Crystal, Symmetry, System, Theory, Result
RuNi4Si10, #12, "Co_Ni center (site 2 of 2), 1 of 12 replaced", HSE03, density of states within about 0.4 eV of the Fermi level 0.194 states/eV per atom
TaIr, Pmma, "As substituting for Ir (site 1 of 2), 1 in 12", BLYP, density of states within about 0.4 eV of the Fermi level 0.729 states/eV per atom
Cs3BAs2, #15, -, PBEsol+D3(BJ), energy of formation -0.5 eV/atom
CoNiSi(110) slab, #62, 5.9 Å thin film, DFT (PBEsol), calculated band gap 0.0 eV